According to hybrid DFT (HSE06), a (100) slab of Sr-Pt-Cu-Ga compound SrPt₂CuGa [I-4m2] (6.3 Å slab) (remark: doubtful) has a D(E) averaged from about 0.2 eV below to about 0.2 eV above E_F of 0.250 states/eV per atom.

According to rVV10, Al at the Nb position (AlNb) (site 1 of 2) in niobium diselenide [P6₃/mmc] (sublattice concentration 1/12) has a D(E) averaged from about 0.4 eV below to about 0.4 eV above E_F of 0.633 states/eV per atom.

According to DFT (r2SCAN), LiFePb2O6 [C2/c] (remark: not the ground state) has a lattice constant a of 11.63 Å, a cell parameter along the b axis of 7.978 Å, a unit-cell parameter c of 6.145 Å, a density of 7.194 g/cm^3, a mean NN distance of 1.988 Å and an angle between the a and c axes of the conventional cell of 111.9 deg.

At the rSCAN level, a neutral Pt monovacancy (VPt) (next to 4 Si, 3 Ti and 1 Zr) in ZrTiPt₂Si₂ (zirconium titanium platinum silicide) [R3m] (24-atom simulation cell, with respect to the elemental phases) (remark: doubtful: it includes the strain energy of another functional's geometry) shows a defect formation energy of 3.7 eV.

At the r2SCAN+rVV10 level, a neutral Ni monovacancy (VNi) (site 3 of 3) in Zr-Pd-Ni-In compound Zr₂PdNi₃In₂ [P-4m2] (32-site supercell) shows a D(E) averaged from about 0.4 eV below to about 0.4 eV above E_F of 0.662 states/eV per atom.

According to DFT (r2SCAN), a (110) slab of HfV₂O₆ (hafnium vanadium oxide) [C2/m] (6.5 Å slab) has a calculated VBM–CBM gap of 0.6 eV.

According to hybrid DFT (HSE06), a neutral Sb monovacancy (VSb) (site 3 of 3) in GaAl₃AsSb₃ [P3m1] (32-site supercell) has a calculated energy of the lowest unoccupied state relative to the highest occupied state of 0.000 eV, a total spin magnetic moment of the cell of 1 Bohr magnetons and a maximum atom-resolved spin moment of 0.059 Bohr magnetons.

At the PET-OMat-S (machine-learned potential) level, Cu₂Ag₂TiTe₄ (copper silver titanium telluride) [C2] shows a bulk modulus B_0 of 42 GPa.